NbN on nitride planes Al·Al·Al·Al·Al·Al·Al·Al·Ga on GaN at −1.5% strain, In in channel plane 3 / LDA (remark: planes in order from the GaN) / 2DEG density 25.5 10¹²/cm² / ⟨Φ_B⟩ 1.85 eV / smallest out-of-plane buckling of a nitride atomic layer 0.57 angstrom / electron gas depth 5.53 angstrom / subband spacing 1.13 eV
NbC contact on −2%-strained GaN with a 10 ML AlN interlayer and In in channel plane 3 / PBE (remark: planes in order from the GaN) / 2DEG density 17.7 10¹²/cm² / smallest out-of-plane buckling of a nitride atomic layer 0.61 angstrom / electron gas depth 5.97 angstrom / subband spacing 1.12 eV